Simulation summary

compound & system & functional & EA [eV] \\
\hline
PtS2 (platinum disulfide) & two-dimensional (2D) nanosheet, two layers, parallel, S over Pt & r²SCAN & 4.81 \\